Computed values

Task: estimate the r²SCAN+rVV10 result for a free-standing cubic (P-43m) ZrO2(111) slab with 5 cation layers (at -1.5% biaxial strain, bare, held to its symmetry) (remark: not checked against measurements; keeps its phase only while its symmetry is held; the k-mesh can miss a band edge).
Answer: electron affinity (from the bulk band edge, polarization's positive face) 3.05 eV and electron affinity (from the bulk band edge, polarization's negative face) 3.13 eV

Q: What does transition-state theory on HSE06-D3(BJ)//r²SCAN+rVV10 give for the reaction O-Hf(OMe)3* + H → O-Hf(OMe)2* + MeOH (ligand's removal by a hydrogen atom; following O-H* + Hf(OMe)4 → O-Hf(OMe)3* + MeOH; the grafted Hf is bonded to one O and one OH of the surface) on α-cristobalite SiO2(101) with 4.9 single silanols per nm² (1.63 nm² cell) (remark: not checked against measurements; the products lie above the transition state)?
A: The log10 of the rate of crossing the barrier in s⁻¹ (from the gas at 1 Torr, per free site, 100 °C) is -1.7, the log10 of the rate of crossing the barrier in s⁻¹ (from the gas at 1 Torr, per free site, 200 °C) is -0.3, the log10 of the rate of crossing the barrier in s⁻¹ (from the gas at 1 Torr, per free site, 300 °C) is 0.6 and the log10 of the rate of crossing the barrier in s⁻¹ (from the gas at 1 Torr, per free site, 400 °C) is 1.2.

Task: estimate the HISS result for the iron-hydrogen pair (Fe_i–H_i) in diamond cubic silicon (net spin 2 μB at charge +1 and 3 μB at charge 0, in a metastable form at charge 0) (remark: one vibration describes it poorly; from an extrapolated curve; such barriers missed their lab check, and real ones can be far lower).
Answer: classical capture barrier from the configuration-coordinate curves (electron capture at charge +1) 0.02 eV

Q: What does optB88-vdW//rev-vdW-DF2 give for SiF2I* → SiF2* + I* on the Si-terminated C54-TiSi2(111) surface (remark: the same calculation in rev-vdW-DF2 missed its lab check)?
A: The activation barrier from the adsorbed reactant is 0.11 eV.

Q: What does harmonic transition-state theory on RPBE//rev-vdW-DF2 give for scission of surface-bound CHCHCHC into surface-bound CHCHC and CH on the Al termination of θ-CuAl2(001)?
A: The log10 of the forward rate constant in s⁻¹ (200 °C) is 1.0, the log10 of the forward rate constant in s⁻¹ (300 °C) is 3.1, the log10 of the forward rate constant in s⁻¹ (400 °C) is 4.7 and the log10 of the backward rate constant in s⁻¹ (300 °C, per site at unit coverages) is -2.2.

Q: What does rev-vdW-DF2 give for CCC(C)O adsorbed on the Mo (110) facet?
A: The net Bader charge on the adsorbate is -2.64 e, the work function change on adsorption (one adsorbate per 1.12 nm²) is 0.18 eV and the highest harmonic wavenumber of the adsorbate is 1229 cm-1.

Task: estimate the optB88-vdW//rev-vdW-DF2 result for the elementary step WF6* + SiCl3* → WF5* + SiCl3F* on Si-terminated tetragonal WSi2(112) (remark: the same calculation in rev-vdW-DF2 missed its lab check; a much lower path may exist; further bonds break past the saddle).
Answer: activation barrier from the separately adsorbed reactants 1.66 eV

Task: estimate the HSE06 on r²SCAN+rVV10 geometries result for a free-standing (110) film of 6 cation layers cut from tetragonal (P42/nmc) HfO2 (indexed on a 3.6 × 3.6 × 5.2 Å cell, with 1 NH3 taken up on each face per 26 Å² cell) (remark: not checked against measurements; the film left that phase as it relaxed, and what it became depends on the search; sensitive to the arrangement of H).
Answer: magnitude of the difference between its faces' vacuum levels 0.00 eV

Q: What does harmonic transition-state theory on optB88-vdW//rev-vdW-DF2 give for *SiH3Cl → *SiH2Cl + *H on Mo5Si3(110) (Si-terminated) (remark: the same calculation in rev-vdW-DF2 missed its lab check on barriers; the barrier may be too low, as DFT didn't follow the whole path; it probably has a faster way to split)?
A: The log10 of the forward rate constant in s⁻¹ (200 °C) is 12.7, the log10 of the forward rate constant in s⁻¹ (300 °C) is 12.7, the log10 of the forward rate constant in s⁻¹ (400 °C) is 12.7, the log10 of the backward rate constant in s⁻¹ (300 °C, per site at unit coverages) is 6.0 and the log10 of the reaction probability per collision from the gas (300 °C) is 0.0.

Q: What does PBE0-D3(BJ) give for the gas-phase reaction TaF2 → TaF + F (remark: a ground state's spin is unsure; spin-orbit coupling is treated only roughly)?
A: The bond dissociation enthalpy at 298 K is 658.5 kJ/mol and the reaction entropy at 298 K and 1 bar is 104 J/(mol K).

Task: estimate the r²SCAN with HSE06 band edges result for a germanium-on-magnesium substitution (Ge_Mg) in magnesium aluminate spinel (Fd-3m, #227).
Answer: zero phonon line (hole capture at charge 0) 4.44 eV, relaxation energy (hole capture at charge 0) 1.40 eV, mean phonon energy (hole capture at charge 0) 78 meV, lower bound on the Huang Rhys factor (hole capture at charge 0) 18.0, classical barrier to nonradiative capture (hole capture at charge 0) 1.65 eV and emission width at 300 K (hole capture at charge 0) 0.81 eV

Q: What does transition-state theory on rev-vdW-DF2//r²SCAN+rVV10 give for the etch step (*N)2(*NH)GeF + HF(g) + H2O(g) → (*N)2GeF2···*NH2 + H2O(g) (HF adding across the Ge-N back bond (to *NH), with H2O as the proton's relay; Ge in place of the reacting Si atom) on β-Si3N4(0001) with surface group densities of 6.0 nm⁻² for NH2 and 6.0 nm⁻² for NH (1.50 nm² cell) (remark: r2SCAN+rVV10 missed its lab check on barriers)?
A: The log10 of the rate constant of crossing the barrier in s⁻¹ (from the adsorbed state, 25 °C) is -3.7, the log10 of the rate constant of crossing the barrier in s⁻¹ (from the adsorbed state, 250 °C) is 2.9 and the log10 of the rate constant of crossing the barrier in s⁻¹ (from the adsorbed state, 600 °C) is 6.5.

Q: What does B3LYP-D4/C-PCM give for the first transition state in the aqueous cleavage of the As-O bond of As(OH)2-OAs(OH)2 (a cluster model of the native oxide of a III-V compound of As) by acid hydrolysis with H3O⁺ (3 further explicit waters, etchant at 1 mol/L, associative path; at this point: As-O forms)?
A: The As-O distance (bond to the leaving group) is 1.957 Å, the magnitude of the imaginary frequency is 86 cm-1, the As-O distance (forming bond) is 3.080 Å and the angle between the forming bond and the bond to the leaving group is 165 degrees.

Task: estimate the scalar-relativistic r²SCAN result for an isolated Li⁰–Br⁰ atom pair (lowest electronic state found, the interaction energy over the bare nuclei's repulsion) (remark: not checked against measurements).
Answer: screening function (0.8 Å apart) 0.0310, screening function (0.9 Å apart) 0.0235, screening function (1 Å apart) 0.0178, screening function (1.1 Å apart) 0.0130, screening function (1.2 Å apart) 0.00881 and screening function (1.3 Å apart) 0.00529

Q: What does CCSD(T)//ωB97X-D3(BJ) give for the gas-phase DEA reaction TiOCl + e⁻ → TiO + Cl⁻ (remark: not checked against measurements; some of this molecule's thresholds have a large triples correction)?
A: The thermochemical threshold energy at 0 K is 1.11 eV.

Q: What does r²SCAN-D4//PBE0-D3(BJ) give for the gas-phase reaction V(OMe)4 + NH3 → V(NH2)(OMe)3 + MeOH (remark: not checked against measurements; the saddle lies below the separated products; the barrier from the reactants' complex may be much higher)?
A: The activation enthalpy at 298 K (one step, from separated reactants) is 45.1 kJ/mol.

Q: What does PBEsol + non-self-consistent spin-orbit coupling on rescaled r²SCAN geometries give for a freestanding 0.75 nm (100) film of RuAl (ruthenium aluminide) (Pm-3m, #221) (5 atomic layers, both faces Al-terminated)?
A: The density of states at the Fermi level is 0.203 states/(eV atom).

Task: estimate the DFT-r2SCAN result for an aluminum-on-lanthanum substitution (Al_La) in hexagonal lanthanum oxide (P-3m1, #164) (charge 0).
Answer: Bader charge of O (mean over 4 atoms 1.8 Å from the defect's centre) -1.52 e, Bader charge of La (mean over 3 atoms 3.3 Å from the defect's centre) 2.08 e, Bader charge of O (mean over 3 atoms 3.6 Å from the defect's centre) -1.41 e and Bader charge of La (mean over 6 atoms 3.9 Å from the defect's centre) 2.10 e

Q: What does PBEsol on rescaled r²SCAN geometries give for C trapped at a vacancy of Rh in RhAl (Pm-3m) (C next to 4 Al and 1 Rh, including the vacancy's formation, C taken from diamond, removed Rh referred to the pure element) (remark: not checked against measurements)?
A: The solution energy (without zero-point energy) is 5.00 eV.

Task: estimate the DFT-r2SCAN result for NiAl (nickel monoaluminide) (Pm-3m, #221) (in compression along [111], other stresses relaxed) (remark: past the first instability in r2SCAN).
Answer: shortest Ni-Al distance (among the unstrained crystal's neighbours, at the highest stress) 1.73 Å, longest Ni-Al distance (among the unstrained crystal's neighbours, at the highest stress) 2.58 Å, shortest Ni-Ni distance (among the unstrained crystal's neighbours, at the highest stress) 2.76 Å, longest Ni-Ni distance (among the unstrained crystal's neighbours, at the highest stress) 2.76 Å, shortest Al-Al distance (among the unstrained crystal's neighbours, at the highest stress) 2.76 Å and longest Al-Al distance (among the unstrained crystal's neighbours, at the highest stress) 2.76 Å

Task: estimate the optB88-vdW//r²SCAN+rVV10 result for the reaction SiMe3(NMe2) → SiMe3* + NMe2* (SiMe3(NMe2) = (dimethylamino)trimethylsilane) on bare tetragonal W2N(001), of the β-Mo2N type (1.46 nm² cell) (remark: not checked against measurements; its electronic state is in doubt; the slab has a lower form).
Answer: reaction energy (from the separated reactants to the adsorbed products) -1.42 eV

Task: estimate the r²SCAN on HSE06 geometries result for the magnesium-vacancy pair (Mg_Zn–V_Zn) in wurtzite zinc oxide (P63mc, #186) (charge 0, spin 1, about C1 symmetry, nucleus: O with 3 Zn at 2.01 Å, with the most spin).
Answer: quadrupole coupling eQVzz/h of ¹⁷O -6.54 MHz and net spin on the atom (in its Voronoi cell) 0.556 electrons

Q: What does HSE06 ΔSCF on r²SCAN+rVV10 geometries give for a Cl atom (in AlCl; bonded to Al) of the adsorbed product of the step O-H* + O-AlMeCl* → (O)2AlCl* + CH4 (earlier: AlMe2Cl monomer binds at O-H and loses Me as CH4) on hydroxylated α-Al2O3(0001) surface with 15.3 bridging OH groups per nm² (coverage 0.73 per nm²) (remark: not checked against measurements; the product may have lower forms)?
A: The core-level Cl 2p3/2 binding-energy shift (relative to Cl bonded to Al in gaseous AlMe2Cl) is -2.13 eV.

Q: What does a collision-limit estimate on ωB97M(2)//PBE0-D3(BJ) give for the gas-phase reaction Se(SiH3)Cl → SeCl + SiH3 (remark: not checked against measurements)?
A: The log10 of an upper bound on the high-pressure rate constant in s⁻¹ (200 °C) is -15.7, the log10 of an upper bound on the high-pressure rate constant in s⁻¹ (300 °C) is -10.0 and the log10 of an upper bound on the high-pressure rate constant in s⁻¹ (400 °C) is -6.0.

Q: What does r²SCAN+rVV10 give for one Ar atom in borosilicate glass with four B to 15 Si (modelled as Si30B8O72) (at one cell's bottleneck, in a ring of 7 Si, 3 B and 10 O atoms, centred 2.34 Å from the nearest atom of the undisturbed glass, closest contact Ar to B 2.71 Å) (remark: not checked against measurements; the glass is a bond-switching model)?
A: The barrier to permeation (highest point of the easiest path through the glass, relative to the free gas) is 0.43 eV, the barrier to diffusion (highest point of the easiest path through the glass, relative to the lowest site) is 0.72 eV and the zero-point correction to the barrier to permeation is 0.02 eV.

Q: What does r²SCAN ΔSCF give for a Mo atom (bonded to 14 Mo at 2.67 to 3.20 Å; 4.4 Å into the electrode from the electrode's outer plane) in a stack of Mo(110)/m-HfO2(010)/Mo(110) stack with 5.6 extra O atoms per nm² (remark: atoms' shifts narrowly missed their lab check; one small model of the interface)?
A: The core-level Mo 3d5/2 binding energy (from the Fermi level, calibrated to one measured line) is 228.13 eV and the core-level Mo 3d binding-energy shift (relative to the mean line inside the electrode) is -0.01 eV.

Q: What does DFT-PBEsol give for Sb on Ti's site in rock-salt TiC (Fm-3m) (remark: not checked against measurements)?
A: The change in formation energy at a hydrostatic volume change of -1.5% is 153 meV, the change in formation energy at a hydrostatic volume change of +1.5% is -150 meV, the change in formation energy at -2% biaxial strain in the (001) plane is 327 meV, the change in formation energy at +2% biaxial strain in the (001) plane is -307 meV, the change in formation energy at -1% strain under uniaxial stress along [100] is 65 meV and the change in formation energy at +1% strain under uniaxial stress along [100] is -63 meV.

Task: estimate the DFT-r2SCAN result for an O atom (bonded to 3 In and 1 Zn at 1.93 to 2.49 Å) in amorphous multicomponent oxide with In, Ga and Zn cations in a mole ratio of 2:1:1 (defect-free, quenched sample 2) (remark: such values missed their lab check; a learned potential made the glass).
Answer: quadrupole coupling C_Q of ¹⁷O 1.77 MHz and field-gradient asymmetry η 0.50

Q: What does ωB97M-V//ωB97X-D3(BJ) give for gaseous BMeCl (name: chloro(methyl)boron)?
A: The B 2p share of the orbital emptied by vertical ionization is 44 %, the B 2s share of the orbital emptied by vertical ionization is 21 %, the Cl 3p share of the orbital emptied by vertical ionization is 15 %, the H 1s share of the orbital emptied by vertical ionization is 6 %, the share of the orbital emptied by vertical ionization that lies outside the free atoms' occupied shells is 10 % and the root-mean-square radius of the orbital emptied by vertical ionization is 1.6 Å.

Q: What does transition-state theory on rev-vdW-DF2//r²SCAN+rVV10 give for HfCl4 adsorbed on a full inhibitor layer of aniline (bound by aniline + OH* → C6H6N* + H2O; 3.9 per nm²), less one molecule per cell, on amorphous Ta2O5 with 4.7 OH per nm² (1.27 nm² cell, gas at 10 Pa) (remark: not checked against measurements; one patch of a glass that a learned potential made; the slab has a lower form; with estimated vibrations)?
A: The log10 of the equilibrium fractional coverage by the intact molecule, ignoring reactions (250 °C) is -5.4.

Q: What does ωB97M-V//ωB97X-D3(BJ) give for an intermediate local minimum on the gas-phase silylation path from RhCl(CO)2 + Si2Cl6 to Rh(SiCl3)(CO)2 + SiCl4 (singlet, whose only reacting bonds are the old Rh-Cl and the new Rh-Si) (remark: not checked against measurements)?
A: The enthalpy at 298 K relative to the separated reactants is -139.2 kJ/mol.

Q: What does r²SCAN-D4//ωB97X-D3(BJ) give for the gas-phase dissociation Mo(NtBu)2Cl → Mo(NtBu)Cl + NtBu (remark: not checked against measurements)?
A: The bond dissociation energy at 0 K is 4.41 eV.